Calculated properties

According to TASK, P on Si's site near the interface of HfO2/SiO2 on Si(001) (2.1 Å beneath the top (001) surface of Si in contact with SiO$_2$, interface 1) (remark: one site in one model; one charge is only metastable; includes a wider rearrangement of the stack; the same calculation in HSE06 missed its lab check) has a transition level above valence band of Si (0/-1) of 1.06 eV.